With G0W0 with spin-orbit coupling, we obtain for rubidium sodium oxide (RbNaO) (P4/nmm) a calculated band-gap energy of 4.69 eV. Calculations on potassium gold tin sulfide (K2Au2SnS4) (P-1) with r2SCAN+rVV10 yield a formation enthalpy of -0.78 eV per atom. Calculations on barium molybdenum arsenide (Ba2Mo3As3) (P-6m2) with GGA-PBEsol yield a majority-minus-minority spin polarisation of the current of 0.0 % and a plasma frequency ratio (largest/intermediate) of 2.6. With r²SCAN, we obtain for Se5O4 (P2) (element: Se) a mean screening shift of the Se 3d5/2 core level of 0.64 eV. Calculations on Li2MgTeBr2 (Cmc21) with r2SCAN+rVV10, at 0 K, by one route yield a spontaneous polarization of 33.1 μC/cm2. With r2SCAN+rVV10, we obtain for lithium barium copper arsenide (LiBa2CuAs2) (P-6m2) a V/N of 25.6 Å3/atom. With HSE06, we obtain for thorium arsenide (Th3As4) (I-43d) a formation enthalpy of -1.55 eV per atom. With r2SCAN+rVV10, we obtain for thorium telluride (ThTe2) (P-62m) a V/N of 31.3 Å3/atom. With PET-OMAD, quasi-harmonic to first order (on a structure that the potential relaxed and DFT didn't), we obtain for CaIrSi3 (I4mm) an αL (directional avg., 300 K, ML potential) of 14.7 ppm/°C, a MLIP-predicted mean CLTE, 300 K to 1000 K of 15.8 ppm/°C, a Grüneisen parameter γ at 300 K (MLIP) of 2.19, a linear thermal expansion coefficient along the a axis at 300 K from a machine-learning potential of 17.6 ppm/°C, a coefficient of thermal expansion in the b direction at 300 K calculated with a machine learning interatomic potential of 17.6 ppm/°C and an axial thermal expansivity (1/c)(dc/dT) at 300 K from an ML potential of 9.0 ppm/°C. With r²SCAN, we obtain for lutetium niobium nitride (LuNbN2) (P63/mmc) a density ρ of 10.55 g/cc, a decomposition energy ΔEd (compound minus competing phases) of -39 meV/atom and a cohesive energy per atom of 6.83 eV per atom. With r²SCAN, we obtain for lutetium zinc gallium oxide (LuZnGaO4) (P2/m) a formation enthalpy of -2.58 eV per atom. Calculations on ScGe2F7 (Immm) with HSE06 yield a calculated band-gap energy of 5.08 eV.